| crystal | symmetry | case | functional | remark | result | measured |
|---|---|---|---|---|---|---|
| Cu2GeSe2Te | Imm2 | - | GAM | - | volume 25.7 Å³ per atom | - |
| LiLa2AuO2Se2 | P-4m2 | +2.4% biaxial strain in the (001) plane | GGA-PBEsol | - | energy relative to the unstrained cell 8.483 meV/atom; mean in-plane stress, positive in tension 2.944 GPa | - |
| ZnMgSi2Sb3P | P1, #1 | -0.8% uniaxial strain parallel to [001] | PET-MAD-S 1.6+D3(BJ) (machine-learned potential) | without LO-TO splitting | highest zone-center phonon 440 cm⁻¹ | - |
| Ti3WC2As2 | P3m1 | - | GGA-PBEsol | - | shear modulus (Hill average) 136.7 GPa; Young's modulus (Hill average) 335.5 GPa; elastic constant C11 347.9 GPa; elastic constant C12 113.3 GPa; elastic constant C13 141.5 GPa; elastic constant C33 357.4 GPa | - |
| HgYCsF6 | P312, #149 | +2% uniaxial strain parallel to [0001] | GGA-PBEsol | - | energy relative to the unstrained cell 0.379 meV/atom; uniaxial stress, positive in tension 0.276 GPa | - |
| CuAg5 | Pmmm, #47 | - | r2SCAN meta-GGA | - | formation energy 0.06 eV per atom | - |
| Hg2MgSe2Te | Imm2, #44 | - | mBJ | - | theoretical band gap 0.97 eV | - |
| BeCd5S4Se2 | Cm | - | optB88-vdW | doubtful: it includes the strain energy of another functional's geometry | formation energy -0.70 eV per atom | - |
| PtHf2S4Se2 | C2/m, #12 | - | r²SCAN+D3(BJ) | - | volume 22.3 Å³ per atom | - |
| PtK2S2 | Immm, #71 | ε_biax = +2% in the (010) plane | r2SCAN meta-GGA | - | theoretical smallest direct gap 2.066 eV | - |
| TiSi2C3 | P6_3mc, #186 | under uniaxial strain of +3% in the [0001] direction, other dimensions fixed | DFT-LDA | - | theoretical smallest direct gap 1.384 eV | - |
| ordered Mg0.2Cd0.8O | I-4, #82 | - | r2SCAN meta-GGA | - | volume 15.3 Å³ per atom | - |
| Sn8CoFe3 | P422, #89 | - | PBEsol+DMFT | not the ground state | largest lasting moment of a d shell in the paramagnet 1.576 μB; largest instantaneous moment of a d shell 2.193 μB; mass enhancement of the quasiparticles 3.503 | - |
| SrLiSb | P4/nmm, #129 | - | HISS+SOC | without LO-TO splitting | highest zone-center phonon 361 cm⁻¹ | - |
| AgPtW | P4/nmm, #129 | ε_biax = -2.4% in the (001) plane | r2SCAN meta-GGA | - | lattice constant a 2.721 Å; lattice constant c 12.68 Å; density 17.21 g/cm³; mean distance to the nearest neighbour 2.715 Å; shortest distance from Pt to its first shell of neighbours 2.712 Å; longest distance from Pt to its first shell of neighbours 2.939 Å | - |
| IrNaS2 | P6_3/mmc, #194 | - | GGA-PBEsol | - | elastic constant C13 45.29 GPa; elastic constant C33 83.68 GPa; elastic constant C44 10.19 GPa; Poisson's ratio (Hill average) 0.347 | - |
| rhombohedral tetraaluminium tricarbide | - | -1% uniaxial strain parallel to [1-100] | DFT-LDA | - | energy relative to the unstrained cell 1.079 meV/atom; uniaxial stress, positive in tension -2.979 GPa | - |
| Al2Nb2Ti | P4/mbm, #127 | - | MACE-MPA-0 (machine-learned potential) | without LO-TO splitting | highest zone-center phonon 405 cm⁻¹ | - |
| Ni2Nb | Immm, #71 | - | SOGGA | without LO-TO splitting | highest zone-center phonon 249 cm⁻¹ | - |
| InZnFe4Ti6 | I4/mmm, #139 | - | HSE06 hybrid DFT | - | theoretical band gap 0.00 eV | - |
| SnTiBa2O6 | Fm-3m, #225 | external pressure of 1.5 GPa | rigid-ion Morse (force field) | - | volume 13.3 Å³ per atom | - |
| AlNaSe2 | C2, #5 | -2.4% uniaxial strain parallel to [010] | GGA-PBEsol | - | theoretical band gap 2.69 eV | - |
| MoScN3 | Pmc2_1, #26 | - | r²SCAN-L | - | volume 11.9 Å³ per atom | - |
| Ga5P2As2Sb | R3m, #160 | external pressure of 1.5 GPa | r²SCANh | - | theoretical smallest direct gap 0.745 eV | - |
| Au2Cs4SbAs | Amm2, #38 | - | GGA-PBEsol | - | electron effective mass 0.44 electron masses | - |
| RuMgAs | P-62m, #189 | - | DFT-LDA | - | theoretical band gap 0.00 eV | - |
| ordered Al0.8Ga0.2As | Imm2, #44 | - | OFR2 | - | hole mass (harmonic mean over directions) 0.231 m_e | - |
| NiCoSi2 | P4mm, #99 | - | PBEsol+SOC | - | theoretical band gap 0.00 eV | - |
| HgGeCl6 | R-3, #148 | - | r2SCAN meta-GGA | - | lowest optical phonon at the zone centre (negative if imaginary) 41.50 cm⁻¹; mean electronic relative permittivity 4.570; long-wavelength refractive index (mean over directions) 2.138 | - |
| bismuth trioxide | R-3c, #167 | - | GGA-PBEsol | - | lattice constant a 6.313 Å; lattice constant c 13.82 Å; density 9.732 g/cm³; mean distance to the nearest neighbour 2.263 Å | Bi2O3 (α, P21/c): density 9.39 g/cm³ |
| aluminium nitride | Fm-3m, #225 | ε_biax = -2.4% in the (001) plane | r2SCAN meta-GGA | - | energy relative to the unstrained cell 16.55 meV/atom; mean in-plane stress, positive in tension -14.15 GPa | - |
| BaMnSnSb | Cmcm | - | GGA-PBEsol | - | density of states within about 0.2 eV of the Fermi level 0.539 states/eV per atom; spin polarisation near the Fermi level -6.61 %; shear modulus (Hill average) 22.81 GPa; Young's modulus (Hill average) 59.37 GPa; largest spin moment on one atom 3.005 μB; Poisson's ratio (Hill average) 0.301 | - |